Task: estimate the r2SCAN on r2SCAN+rVV10 geometries result for a C atom (in C6H14N; bonded to 3 H and C; one of 4 alike) of the adsorbed product of the step SiH3* → SiH2* + H* (earlier: SiH3(NiPr2) dissociates at its bond to NiPr2) on pristine (10-10)-oriented slab of wurtzite-phase ZnO (areal coverage of 0.75 per square nanometer) (remark: the product may have lower forms).
Answer: initial-state Bader charge of C (no core hole) -0.01 e, final-state partial charge on C from Bader analysis, including the charge of the core hole -1.12 e, adsorbate Bader electron gain in the core-hole state (overstates charge transfer) 0.19 and range of initial-state C 1s core-level shifts among like atoms (max − min) 0.28 eV

Q: What does r2SCAN on r2SCAN+rVV10 geometries give for a C atom (in C12H33HfN4; bonded to 2 H, N and C; one of 4 alike) of reacted Hf(NEtMe)4 (turned into C12H33HfN4 (with H from the slab, on Hf and O)) on hydroxylated monoclinic HfO2(-111), with 2.3 terminal OH, 2.3 bridging OH and 2.3 H2O per nm² (coverage 0.76 per nm²) (remark: other products may be lower)?
A: The initial-state Bader charge of C (no core hole) is 0.40 e, the final-state partial charge on C from Bader analysis, including the charge of the core hole is -0.73 e, the adsorbate Bader electron gain in the core-hole state (overstates charge transfer) is 0.14 and the range of initial-state C 1s core-level shifts among like atoms (max − min) is 0.67 eV.

Task: estimate the r2SCAN on r2SCAN+rVV10 geometries result for a C atom (in COS; bonded to O and S, and to C of the surface) of reacted COS (turned into C2H3OS (with CH3 from the slab, on Si)) on α-cristobalite SiO2(101) with 2.4 OSiMe3 and 2.4 OH per nm² (coverage 0.61 per nm²) (remark: one of several forms of this termination; other products may be lower; less sure, as electrons probably drifted into a level that the hole pulls down).
Answer: final-state partial charge on C from Bader analysis, including the charge of the core hole -0.52 e and adsorbate Bader electron gain in the core-hole state (overstates charge transfer) 0.63